Formula, Space group, Functional, Spin polarization of the current (negative for minority spin) [%], Smallest principal value of the plasma frequency tensor [eV], Largest plasma energy ħω_p along any direction [eV], ρλ product [10⁻¹⁶ Ω m²], ρλ figure of merit along the optimum axis [10⁻¹⁶ Ω m²], ρλ along the worst axis [10⁻¹⁶ Ω m²]
LaMg2Ni9, R-3m, DFT (r2SCAN), 21, 2.74, 3.20, 16.3, 15.2, 19.0
LaCuSn, P6_3/mmc, DFT (r2SCAN), 0.00, 1.29, 2.30, 63.8, 50.2, 139.0
Ta4Nb2W3, P-3m1, DFT (r2SCAN), 0.00, 6.21, 7.07, 6.7, 6.3, 7.7
B2 MnNi, Pm-3m, DFT (r2SCAN), 80, 6.34, 6.34, 10.0, 10.0, 10.0